First-principles data

| Crystal | Space group | System | Method | Remark | Result |
|---|---|---|---|---|---|
| InP | F-43m | Se on P's site at the intrinsic stacking fault on (111), charge +1 | r2SCAN (VASP) | not checked against measurements; uncertain by about 0.005 eV from the potential step across the fault | dopant segregation energy at the site closest to the fault plane, taken from the side of the polar fault with the lower dopant energy, negative values meaning segregation is favored 0.008 eV; minimum segregation energy over sites near the planar fault, for the side of the polar fault on which the defect has the lower energy, negative if bound to the fault -0.007 eV |
| hydroxylated monoclinic ZrO2(-111), with 2.3 terminal OH, 2.3 bridging OH and 2.3 H2O per nm² | - | band of the Zr-O stretch of OH bonded to Zr (3 modes per cell), 1.3 nm² cell | r2SCAN+rVV10 | not checked against measurements; less sure, as it couples to atoms that were held | surface-normal component of the infrared intensity per cell 56 km/mol |